Simulation summary

tetragonal CrPt5P [P4/mmm] / DFT-PBEsol / DOS near E_F (about ±0.4 eV): 0.732 states/eV per atom / spin polarization near the Fermi level: 70.47 % / maximum local spin moment: 3.023 μ_B
monoclinic TaNb7As3P5 [C2], Nb_As[0] (next to 6 Nb), supercell size: 32 atoms, reference: pure elements / optB88-vdW (remark: doubtful: it includes the strain energy of another functional's geometry) / energy of formation: 4.03 eV
tetragonal ScZrTaO6 [P4_2nm], (100) facet, 7.2 Å thin film / r²SCAN+D3(BJ) / specific surface energy: 1.52 J/m^2
tetragonal SrAg2GaGe [I4mm] / r²SCAN-L / calculated bandgap energy: 0.00 eV
IrPtGe4, (110)-cut slab, around 8 angstroms thick, outermost iridium swapped out for palladium / HSEsol / calculated bandgap energy: 0.00 eV
LaAu6 [C2/c], neutral Au vacancy (site 1 of 3), 28-atom cell / DFT-HSE06 / DOS near E_F (about ±0.4 eV): 0.318 states/eV per atom
W2Fe3Si [P63/mmc], (10-10) surface, 8.1 Å film / DFT-r2SCAN / magnetization M: 1.27 μB/atom
tetragonal LiMgBN2 [I-4m2], (100) facet, 7.6 Å thin film / rMS-RPBEl / CBM depth below vacuum: 1.74 eV
hexagonal TaWV2S8 [P-6m2], P_S (site 4 of 4), site fraction 1/24 / DFT (LDA) / DOS near E_F (about ±0.4 eV): 0.588 states/eV per atom / spin polarization near the Fermi level: -5.22 % / M_tot per cell: 3.297 μ_B / maximum local spin moment: 0.580 μ_B
CuBiSeTe, freestanding sheet / DFT-r2SCAN / ionization potential (IP): 5.12 eV
ZnTa2O6 [P42/mnm], Te substituting for Ta, 1 in 8 / DFT-PBEsol (remark: doubtful) / M_tot per cell: 0.332 μ_B / maximum local spin moment: 0.064 μ_B
tetragonal Ti5Ru4Al [P4/mmm] / HSEsol / calculated bandgap energy: 0.00 eV